rev-vdW-DF2 run on reaction Hf(HN(CH3)2)N* → HfN* + HN(CH3)2* on Hf/N-terminated HfN(100) finished: stretched Hf-N bond length in the TS geometry (bond breaking) = 2.65 Å, imaginary frequency of the transition state (magnitude, rigid slab) = 91 1/cm, total net Bader charge of the adsorbed species in the TS geometry = -0.30 e, ZPE correction to the forward barrier = -0.04 eV